Simulation summary

crystal; space group; case; theory; remark; result
gas-phase protolysis SiH(N(CH3)2)3 + HCl → SiCl(N(CH3)2)3 + H2; -; -; ωB97M-V//ωB97X-D3(BJ); -; "enthalpy change of the reaction at 298 K -108.4 kJ mol⁻¹; reaction free energy ΔG at 100 °C and 1 bar -101.0 kJ mol⁻¹; reaction free energy ΔG at 200 °C and 1 bar -99.1 kJ mol⁻¹; reaction free energy ΔG at 300 °C and 1 bar -97.5 kJ mol⁻¹; reaction free energy ΔG at 400 °C and 1 bar -96.0 kJ mol⁻¹"
unmodified aluminum (111); -; ordered monolayer of the phosphonic acid C6H7O3P (R-PO(OH)2 → RPO3* + H2, R = phenyl); rev-vdW-DF2; "not checked against measurements; a thicker slab binds a little more weakly; a small difference, which magnifies errors"; grafting energy per additional molecule between grafting densities of 3.63 and 4.15 nm⁻² (negative = favourable) -3.7 eV
monoclinic ZrO2; -; tantalum-on-zirconium substitution paired with a carbon-on-oxygen substitution, charge 0, spin 1/2, on the O site with 4 Zr at a mean 2.21 Å, about C1 symmetry, nucleus: O with 4 Zr at 2.15 to 2.27 Å, 2.76 Å from the atom with the most spin; HSE06 hybrid DFT; this charge is never the stable one; "isotropic ¹⁷O HFCC -4.71 MHz; anisotropic part b of the ¹⁷O hyperfine interaction (A∥ = a_iso + 2b) -3.25 MHz; ¹⁷O quadrupole coupling constant -0.73 MHz; quadrupolar asymmetry parameter ηQ 0.44; spin density integrated over the atom's Voronoi cell 0.019 electrons; s-orbital spin population in the atom's PAW sphere 0.001 electrons"
gaseous InO2; -; name: indium dioxide; binary-encounter-Bethe (BEB) theory on Hartree-Fock orbitals with an ωB97M-V threshold; this method missed its lab check; total electron ionization (EI) cross-section maximum 6.91 Å²
Si(111)-(2×2) with adatoms, clean; -; "reaction SiF4(g) → SiF3* + F* (dissociative adsorption; SiF3 goes to the Si rest atom and F to the Si adatom) at an adatom and the nearest rest atom (bare Si and bare Si), slab area 1.54 nm² per cell"; HSE06-D3(BJ)//r2SCAN+rVV10; r2SCAN+rVV10 missed its lab check on barriers; "forward barrier from the adsorbed state 0.28 eV; transition-state energy relative to the separated reactants -0.03 eV; ΔE‡_rev 1.89 eV; overall reaction barrier, taken as the largest uphill energy difference from any earlier to any later state 0.28 eV"
non-crystalline In–Ga–Zn oxide with [In]:[Ga]:[Zn] = 1:1:2; -; "In atom (bonded to 6 O; 2.65 Å from the defect) at interstitial H (charge +1; as a hydroxyl; nearest metals Zn at 2.4 Å, In at 2.6 Å, In at 2.7 Å, Zn at 2.9 Å and Zn at 3.0 Å)"; r2SCAN meta-GGA; "not checked against measurements; a learned potential made the glass; without the cell's charged background, about 0.2 eV higher per unit of positive charge; with the core hole its sign may differ"; "initial-state In 1s binding energy relative to the average for indium in the defect-free film 0.48 eV; ΔEB(In 1s, initial state) with respect to the same site in the defect-free cell 0.38 eV"
WSi2; I4/mmm; free-standing 1.14 nm thick (110) film, 5 atomic layers, with 5.6 N atoms/nm² adsorbed in an ordered layer on the top face; RPBE on rescaled r2SCAN geometries; -; DOS(EF) normalised by the number of atoms in the conductor 0.553 states/(eV atom)
non-crystalline In–Ga–Zn oxide with [In]:[Ga]:[Zn] = 3:2:1; -; Ga atom (bonded to 4 O at 1.84 to 1.87 Å), melt-quench model no. 8, without defects; r2SCAN meta-GGA; "such values missed their lab check; a learned potential made the glass"; "C_Q(⁷¹Ga) 8.9 MHz; ηQ 0.59"
reaction Ru(CO)4* + O* → Ru(CO)3* + CO2* on Ru(0001) precovered with 5.0 O per nm²; -; cell cross-section 1.59 nm^2; r2SCAN+rVV10//rev-vdW-DF2; "the same calculation in rev-vdW-DF2 missed its lab check on clean surfaces' barriers; a ligand is bound by another atom than usual; the barrier may be too low, as DFT didn't follow the whole path; DFT didn't follow the whole path"; activation energy Ea (reference: reactants adsorbed separately) 1.84 eV
slab model of the tetragonal Hf0.5Zr0.5O2 (101) surface (P42/nmc, free-standing, 6 cation layers); -; indexed on a 3.6 × 3.6 × 5.2 Å cell, Hf and Zr in alternate planes, bare, doped with 1 Y for Hf and 1 interstitial H per 45 Å² cell, dopants in the second cation layer; r2SCAN+rVV10; "not checked against measurements; the doped film is only metastable; the k-mesh can miss a band edge"; "depth of the valence band maximum below the vacuum level of the face near the dopants 7.15 eV; far-side ionization potential (IP) 7.15 eV; dopant-side electron affinity 2.77 eV; electron affinity Eea of the film face away from the dopants 2.77 eV; calculated bandgap energy (counting any surface states) 4.38 eV"
adsorbate-free Ge(001)-(2x1); -; band of the bend of GeH bonded to three Ge (2 modes per cell) at the reacting site after the step GeH4(g) → GeH3* + H* (at the two atoms of one dimer (bare Ge and bare Ge)), supercell cross-section 2.6 nm²; rev-vdW-DF2; the product may have lower forms; intensity-weighted band centre (harmonic) 523 cm^-1
perovskite SrTiO3 with 1 Sr replaced by Nd and 1 Ti by Al in a supercell of 8 formula units; -; space group P1, single quasi-random configuration, relaxed stress-free cell, referred to pseudocubic axes a ≤ b ≤ c; DFT (PBEsol); "not checked against measurements; omits the quantum motion that keeps real SrTiO3 non-polar; includes local shifts around the defects"; "site-averaged Ti polar displacement δa 0.005 Å; avg. Ti polar shift ∥ b 0.026 Å; mean polar off-centring of titanium along the c axis 0.026 Å"
bare wurtzite ZnO(10-10); -; "surface O atom (bonded to Zn, and to Si of the adsorbate; 1.3 Å above the adsorbate-free surface's top heavy atom) beside the adsorbed product of the step SiH3* → SiH2* + H* (earlier: SiH3(NiPr2) dissociates at its bond to NiPr2), coverage 0.75 per nm²"; r2SCAN+rVV10; the product may have lower forms; "d_O-Zn 1.93 Å; O–Si bond length to the adsorbate 1.59 Å"
rearranged form of bare β-Si3N4(0001); -; one impact of a neutral 25 eV Cl atom, incident along the normal, on a line that passes 1.78 Å from N 0.8 Å below the top and 0.46 Å from Si 1.9 Å below the top, slab at 0 K, depths below the host's highest atom, negative above it; r2SCAN molecular dynamics; one trajectory, not a mean; "potential energy change at 40.2 fs 12.45 eV; potential energy change at 57.7 fs 14.24 eV; potential energy change at 140.1 fs 6.90 eV; potential energy change at 293.2 fs 2.96 eV; potential energy change at 461.6 fs 0.99 eV; potential energy change at 632.8 fs -0.15 eV"
Ga2O3 in the amorphous phase; -; "Ga atom (bonded to 5 O; 3.56 Å from the defect) at an O vacancy (charge +2; the missing O was bonded to 3 Ga; nearest metals Ga at 1.7 Å, Ga at 2.1 Å, Ga at 2.8 Å, Ga at 3.1 Å and Ga at 3.6 Å)"; HSE06 on r2SCAN geometries; "such values missed their lab check; a learned potential made the glass; includes a lasting rearrangement of the glass"; C_Q(⁷¹Ga) -22.1 MHz
O_i near the a-Al2O3/a-InGa3Zn2O8 interface; -; 5.8 Å into a-InGa3Zn2O8 from interface 1, q = +2: 1 O neighbours, q = -2: 1 Ga + 2 In + 1 Zn neighbours; HSE06 hybrid DFT; "one site in one model; the defect moves or rebonds away from this site; its depth differs with its charge; this method missed its lab check; includes rebonding"; mass-weighted structural difference between the equilibrium geometries in charge states 0 and -2 15.0 amu^½ Å